## La$_2$SrBa [P4mm, #99]
r2SCAN results
plasma frequency: 1.78 eV
rms Fermi velocity: 2.46 ×10⁵ m/s
resistivity times mean free path: 41.1 ×10⁻¹⁶ Ω m²
lowest plasma frequency: 1.39 eV
highest plasma frequency: 1.94 eV
resistivity times mean free path along best axis: 35.0 ×10⁻¹⁶ Ω m²